First-principles data

| Crystal | Symmetry | Case | Method | Mean density of states in a window of roughly ±0.4 eV centred on E$_{F}$ [states/eV per atom] |
|---|---|---|---|---|
| Pd$_{2}$Cu | I4/mmm, #139 | - | LDA | 1.183 |
| Hf$_{3}$Ti$_{4}$C$_{2}$N$_{5}$ | R3m, #160 | nitrogen-site oxygen (site 2 of 5), doped with 6.67% oxygen | TM | 0.325 |